First-principles data

α-cristobalite SiO2(101) (4.9 single Si–OH per nm²) modified with HF at 3.7 nm⁻², recoil ejection of HF from the surface, kick along the outward normal to the group HF as a whole, which has no covalent bonds to the surface and whose F lies 0.45 Å below the highest atom, 1.63 nm² cell at 0 K, one trajectory after a recoil of 1.359 eV, the departing fragment being the kicked atoms with any ligands that hung on them, less any that have broken away by r2SCAN molecular dynamics (remark: may be off, as the trajectory didn't conserve energy well) -> rise of the departing fragment at a time of 130.3 fs 3.51 Å, rise of the departing fragment at a time of 164.8 fs 4.01 Å, rise of the departing fragment at a time of 205.3 fs 4.51 Å, rise of the departing fragment at a time of 328.3 fs 5.00 Å
amorphous HfO2 with 6.7 OH per nm², then modified (added HCl: 0.8 per nm²), recoil ejection of HfCl from the surface, kick along the outward normal to the group HfCl as a whole, which has 6 Hf-O bonds to the surface and whose Hf lies 3.26 Å below the highest atom, 1.19 nm² cell at 0 K, one trajectory after a recoil of 20.41 eV, the departing fragment being the kicked atoms with any ligands that hung on them, less any that have broken away by r2SCAN molecular dynamics (remark: may be off, as the trajectory didn't conserve energy well; a learned potential made the glass) -> rise of the departing fragment at a time of 13.3 fs 0.56 Å, rise of the departing fragment at a time of 25.3 fs 1.01 Å, rise of the departing fragment at a time of 41.8 fs 1.54 Å, rise of the departing fragment at a time of 59.8 fs 2.03 Å, rise of the departing fragment at a time of 79.3 fs 2.52 Å, rise of the departing fragment at a time of 101.8 fs 3.02 Å
initially clean Al(111) with 14.5 Cl atoms added per nm², recoil ejection of Al2Cl6 from the surface, kick along the outward normal to the group Al2Cl6 as a whole, which has 1 Al-Cl bond to the surface and whose Al lies 1.21 Å below the highest atom, 0.83 nm² cell at 0 K, one trajectory after a recoil of 4.544 eV, the departing fragment being the kicked atoms with any ligands that hung on them, less any that have broken away by r2SCAN molecular dynamics (remark: the fragment may still share charge with the slab where its flight was stopped) -> rise of the departing fragment at a time of 31.23 fs 0.55 Å, rise of the departing fragment at a time of 62.4 fs 1.03 Å, rise of the departing fragment at a time of 101.36 fs 1.55 Å, rise of the departing fragment at a time of 140.32 fs 2.04 Å, rise of the departing fragment at a time of 179.27 fs 2.51 Å, rise of the departing fragment at a time of 222.13 fs 3.01 Å